DFT results

Cd segregated at the Σ5 (210)[001] symmetric tilt grain boundary in fcc Al (substitutional at the most open Al site, one solute per 0.89 nm²) was studied in r²SCAN (remark: this method missed its lab check), where its segregation energy from substitutional solution in bulk aluminum (negative when the solute is bound) equals -0.54 eV.

Sc at the Al(111)/TiN(111) coincidence interface with Ti-terminated TiN (A = 0.90 nm² per solute, coincidence lattice of 13:12 surface meshes, azimuthal rotation 16.1°, TiN strained by -1.7% and -1.7%) was studied in PBEsol (remark: not checked against measurements; an idealized interface, with no sites tried inside the TiN), where its segregation energy at the preferred site with respect to the substitutional position in bulk Al (negative = exothermic) equals -0.29 eV.